According to MS1, hexagonal Al3AuIn3Ge2 in P-62m, No. 189 (biaxial ε∥ = +1.2%, (10-10) plane) has a density of states within about 0.2 eV of the Fermi energy of 0.368 states/eV per atom.

At the rMS-RPBEl level, tetragonal Ni5Fe in P4/mmm, No. 123 shows a density of states within about 0.2 eV of the Fermi energy of 0.934 states/eV per atom, a spin polarization ratio near the Fermi energy of -66.88 % and a largest atomic spin magnetic moment of 2.748 μ_B.